Calculated properties

- MgGa2, thin (0001)-oriented layer, thickness t ≈ 10 Å: LDA (VWN) (remark: doubtful) electronic DOS in a window of about ±0.2 eV centered on the Fermi energy 0.447 states/eV per atom